DFT results

r2SCAN meta-GGA gives an O atom (bonded to 1 In, 1 Ga and 1 Zn; 2.92 Å from the defect) at an O vacancy holding one H (charge +1; as H on metal; the missing O was bonded to 1 In, 2 Ga and 1 Zn; nearest metals Ga at 1.7 Å, In at 2.5 Å, Ga at 2.6 Å, Zn at 2.7 Å and Ga at 3.4 Å) in amorphous InGaZnO4 of low density (5.53 g/cm³) (remark: not checked against measurements; a learned potential made the glass; without the cell's charged background, about 0.2 eV higher per unit of positive charge; with the core hole its sign may differ) an O 1s binding energy shift without final-state effects, relative to the O average in the defect-free film of -0.75 eV and an O 1s binding energy shift without final-state effects, relative to the same atom in the absence of the defect of -0.32 eV.